First-principles data

ordered Cd₀.₅Zn₀.₅S₀.₅Se₀.₅ (#186), +1% (101̄0) biaxial strain; r²SCAN; cell volume per atom: 24.3 Å3/atom
V₂Ta₄C₃N₃ (#156); PET-OMat-S (machine-learned potential); cell volume per atom: 10.5 Å3/atom
Fe₆C₃N₂ (#166), under 6 GPa; PET-OMat-S (machine-learned potential); cell volume per atom: 9.2 Å3/atom
TiAg₆Al (#25); vdW-DF-C09; cell volume per atom: 16.4 Å3/atom
ordered SnS₀.₂Te₀.₈ (#160), +1% (112̄0) biaxial strain; PBEsol; cell volume per atom: 29.8 Å3/atom
Tl2AlF6 (C2/m); PBEsol; cell volume per atom: 15.1 Å3/atom
ordered In₀.₇₅Ga₀.₂₅P₀.₂₅As₀.₇₅ (#156), -0.75% (0001) biaxial strain; r²SCAN; cell volume per atom: 26.1 Å3/atom
ordered SnS₁.₅Te₀.₅ (#156); HSE06+D3(BJ); cell volume per atom: 23.7 Å3/atom